Simulation summary

TaWGe₂Si₂ [Cm, monoclinic]; LDA (remark: doubtful: it includes the strain energy of another functional's geometry); energy of mixing from WGeSi and TaGeSi in the Cm structure -3.458 meV/atom
Ta3WGe4Si4 [Cm]; LAK (remark: doubtful: it includes the strain energy of another functional's geometry); energy of mixing from WGeSi and TaGeSi in the Cm structure -9.067 meV/atom